Calculated properties

compound & space group & functional & r2SCAN-calculated gap in the absence of spin-orbit effects [eV] \\
\hline
AgCu2HS2O10 & C2/m & r2SCAN meta-GGA & 0.54 \\
MgCdSe2 & P-4m2 & r2SCAN meta-GGA & 2.09 \\
C7H10N2O6 & P21 & r2SCAN meta-GGA & 5.04 \\
C9H8Cl2O & P21/c & r2SCAN meta-GGA & 2.96 \\
C2H16N4O18P2U2 & P-1 & r2SCAN meta-GGA & 2.89 \\
C5H7Cl2N5 & Pnma & r2SCAN meta-GGA & 3.00 \\
K3ScTa2O8 & P-3m1 & r2SCAN meta-GGA & 4.66 \\
TlInI2 & Amm2 & r2SCAN meta-GGA & 1.79 \\
K3Sr2SbO6 & C2/m & r2SCAN meta-GGA & 2.99 \\
Ca5(PO4)3Br & P63/m & r2SCAN meta-GGA & 5.57 \\
C18H11ClN2S & P-1 & r2SCAN meta-GGA & 2.85 \\
C6H4Cu2N4S2 & P21/c & r2SCAN meta-GGA & 1.05 \\